PET-MAD-S 1.6 (machine-learned potential) gives B2 RuTi (remark: without LO-TO splitting) a highest zone-center phonon of 218 cm⁻¹.
LDA gives Sr6PbSnO2 [P4/mmm] (+1% uniaxial strain along [100]) a volume of 26 Å³ per atom.